According to GGA-PBEsol, YAg2 (space group P6/mmm) (lattice fixed to that of YGa2) has a density of states within about 0.2 eV of the Fermi energy of 0.717 states/eV per atom and an average electron speed at the Fermi level of 4.927 10⁵ m/s.
According to GGA-PBEsol, WC-type MoN (space group P-6m2) (uniaxial [1-100] strain of -1%) has a density of states within about 0.2 eV of the Fermi energy of 0.530 states/eV per atom, an average electron speed at the Fermi level of 6.442 10⁵ m/s, an E_strained − E_unstrained of 1.756 meV atom⁻¹ and a uniaxial stress (tension positive) of -5.671 GPa.
According to optB88-vdW, SrPbRu2O6 (space group I-42m) (-0.5% (110) biaxial strain) has a density of states within about 0.2 eV of the Fermi energy of 0.607 states/eV per atom, a spin polarisation of the electronic states near the Fermi level of -22.71 % and a highest spin magnetic moment among all atomic sites of 0.895 Bohr magnetons.
According to GGA-PBE, PtFe3 (space group P4/mmm) (lattice fixed to that of MnFe3) (remark: doubtful) has a density of states within about 0.2 eV of the Fermi energy of 0.911 states/eV per atom.
At the LDA level, WNbSe3Te (space group P3m1) shows a density of states within about 0.2 eV of the Fermi energy of 0.513 states/eV per atom.
According to PBE+D4, Cd3MgTe4 (space group Cmmm) has a density of states within about 0.2 eV of the Fermi energy of 0.338 states/eV per atom.
At the GGA-PBEsol level, cubic Laves phase Au2Bi shows a density of states within about 0.2 eV of the Fermi energy of 0.229 states/eV per atom.
At the GGA-PBEsol level, Heusler LiAg2Sn shows a density of states within about 0.2 eV of the Fermi energy of 0.231 states/eV per atom, an average electron speed at the Fermi level of 11.96 10⁵ m/s, a shear modulus (VRH average) of 21.00 GPa, an E_Hill of 57.59 GPa, a C11 of 81.95 GPa and a C12 of 70.99 GPa.
According to GGA-PBE, HfTi2Si2 (space group I4/mmm) (+2.4% (110) biaxial strain) has a density of states within about 0.2 eV of the Fermi energy of 0.707 states/eV per atom, an E_strained − E_unstrained of 15.22 meV atom⁻¹ and an average in-plane normal stress (+ tensile, − compressive) of 6.066 GPa.
According to GGA-PBEsol, NbW3 (space group Fm-3m) has a density of states within about 0.2 eV of the Fermi energy of 0.407 states/eV per atom, an average electron speed at the Fermi level of 7.849 10⁵ m/s, a shear modulus (VRH average) of 130.3 GPa, an E_Hill of 339.9 GPa, a C11 of 493.5 GPa and a C12 of 187.6 GPa.
At the r2SCAN+rVV10 level, Sn3TeSe5 (space group P3m1) shows a density of states within about 0.2 eV of the Fermi energy of 0.124 states/eV per atom.
At the LDA level, MnCoSb2As2 (space group Pm) (at 4 GPa) shows a density of states within about 0.2 eV of the Fermi energy of 0.643 states/eV per atom, a spin polarisation of the electronic states near the Fermi level of -47.70 % and a highest spin magnetic moment among all atomic sites of 0.734 Bohr magnetons.